Computed values

crystal	space group	system	method	remark	result
MnTlSbI₆	No. 149	neutral hydrogen in an interstitial position, 27-atom cell	DFT-r2SCAN	-	net spin moment of the cell 14 μB; largest spin moment on one atom 4.626 μB
Sn₃Si₃N₈	No. 174	bismuth-for-silicon substitution, 1 in 6	DFT (LDA)	doubtful	net spin moment of the cell 0.311 μB; largest spin moment on one atom 0.040 μB
zircon VLuO₄	-	tellurium-for-vanadium substitution, 1 in 8	DFT-r2SCAN	-	net spin moment of the cell 1 μB; largest spin moment on one atom 0.162 μB
α-MoNiO₄	No. 12	niobium-for-molybdenum substitution (site 1 of 2), 1 in 4	LDA+U+SOC	-	net spin moment of the cell 6.976 μB; largest spin moment on one atom 1.740 μB; largest orbital moment on one atom, in size 0.240 μB
InGaAl2Sb4	Amm2	neutral Sb vacancy (site 2 of 6), 32-atom cell	r2SCAN+D4	doubtful	net spin moment of the cell 0.331 μB; largest spin moment on one atom 0.046 μB
NiCu₂SiO₅	No. 12	neutral nickel-on-copper antisite defect (4-fold site), 36-atom cell	DFT-r2SCAN	-	net spin moment of the cell 15 μB; largest spin moment on one atom 1.699 μB
MnKCl₃	No. 2	neutral chlorine vacancy defect (site 3 of 3), 30-atom cell	r2SCAN+rVV10	-	net spin moment of the cell 1 μB; largest spin moment on one atom 4.384 μB
Ba2RuInO6	Fm-3m	Cl substituting for O, 1 in 18	r2SCAN+D3(BJ)	not the ground state	net spin moment of the cell 8 μB; largest spin moment on one atom 1.732 μB
AlCoMn₂	No. 216	zinc-for-aluminum substitution, 25% Zn	PBEsol+SOC	doubtful: the moment doesn't fit the electron count, so bands are partly filled on this k-mesh	net spin moment of the cell 29.32 μB; largest spin moment on one atom 3.205 μB; largest orbital moment on one atom, in size 0.060 μB
MgAl2O4	Cmcm	Sb substituting for Mg, 1 in 10	r2SCAN+D3(BJ)-ATM	-	net spin moment of the cell 1 μB; largest spin moment on one atom 0.205 μB
Bi₂STeCl₂	No. 156	oxygen-for-chlorine substitution (site 1 of 2), 1 in 8	r2SCAN+D3(BJ)	doubtful: the moment doesn't fit the electron count, so bands are partly filled on this k-mesh	net spin moment of the cell 0.778 μB; largest spin moment on one atom 0.431 μB
TaO2F	Imma	neutral F vacancy, 32-atom cell	MS-B86bl	doubtful	net spin moment of the cell 0.321 μB; largest spin moment on one atom 0.067 μB
Al₅As₃Se₃	No. 6	neutral aluminum vacancy defect (next to 4 As), 33-atom cell	DFT-PBEsol	doubtful	net spin moment of the cell 0.258 μB; largest spin moment on one atom 0.030 μB
NbOBr₃	No. 113	neutral niobium vacancy defect, 40-atom cell	vdW-DF-C09	-	net spin moment of the cell 1 μB; largest spin moment on one atom 0.452 μB
tetragonal WBaO₄	-	hafnium-for-tungsten substitution, 1 in 8	rVV10	-	net spin moment of the cell 2.006 μB; largest spin moment on one atom 0.340 μB
Ni₁₂PtFe₂Mn	No. 139	neutral nitrogen in an interstitial position, 32-atom cell	DFT-HSE06	-	net spin moment of the cell 40.37 μB; largest spin moment on one atom 3.964 μB
Co8N	Fm-3m	O substituting for N, 1 in 4	DFT-HSE06	-	net spin moment of the cell 58.25 μB; largest spin moment on one atom 2.098 μB
Ga₃Fe	No. 136	bromine-for-gallium substitution (3-fold site), 1 in 24	DFT-r2SCAN	doubtful	net spin moment of the cell 2 μB; largest spin moment on one atom 1.351 μB
CoMg	No. 227	neutral nitrogen in an interstitial position, 24-atom cell	DFT (LDA)	doubtful	net spin moment of the cell 13.61 μB
SnAt₂	-	indium-for-tin substitution in a sheet, 1 in 12	DFT-r2SCAN	-	net spin moment of the cell 1 μB; largest spin moment on one atom 0.323 μB
HfTiSnS6	P3m1	V substituting for Hf, 1 in 4	DFT-r2SCAN	-	net spin moment of the cell 1 μB; largest spin moment on one atom 1.179 μB
Rb2GeCl4Br2	I4/mmm	Te substituting for Cl, 1 in 16	DFT (LDA)	-	net spin moment of the cell 1 μB; largest spin moment on one atom 0.383 μB
NiLaO₆At	No. 149	neutral hydrogen in an interstitial position, 27-atom cell	DFT-r2SCAN	-	net spin moment of the cell 1 μB
6H-Ta₂SrBa₃O₉	-	neutral barium vacancy defect (12-fold site), 30-atom cell	optB88-vdW	-	net spin moment of the cell 1.996 μB; largest spin moment on one atom 0.409 μB
AuFrCl₃	No. 139	sulfur-for-chlorine substitution (site 1 of 2), 1 in 24	M08-HX	-	net spin moment of the cell 1 μB; largest spin moment on one atom 0.534 μB
Zn₂Au₃Ti	No. 123	magnesium-for-zinc substitution, 1 in 8	r2SCAN+D3(BJ)-ATM	doubtful	net spin moment of the cell 3.88 μB
VYO₄	No. 63	lead-for-yttrium substitution, 1 in 6	rMS-RPBEl	-	net spin moment of the cell 1 μB; largest spin moment on one atom 0.260 μB
ScSeCl	-	neutral selenium vacancy defect in a sheet, 36-atom cell	r2SCAN+D3(BJ)-ATM	doubtful	net spin moment of the cell 0.500 μB; largest spin moment on one atom 0.062 μB
TlAgNa₂F₆	No. 146	lead-for-thallium substitution, 1 in 4	WC	-	net spin moment of the cell 1 μB; largest spin moment on one atom 0.196 μB
AlGaInN₃	No. 9	silicon-for-nitrogen substitution (next to 1 Al, 2 Ga and 1 In), 16.7% Si	WC	doubtful	net spin moment of the cell 0.376 μB; largest spin moment on one atom 0.076 μB
chalcopyrite MgSiAs₂	No. 122	manganese-for-silicon substitution, 1 in 8	r2SCAN+rVV10	-	net spin moment of the cell 3 μB; largest spin moment on one atom 3.575 μB
tetragonal VLaO₄	-	hydrogen-for-oxygen substitution, 3.12% H	vdW-DF-C09	-	net spin moment of the cell 1 μB; largest spin moment on one atom 0.811 μB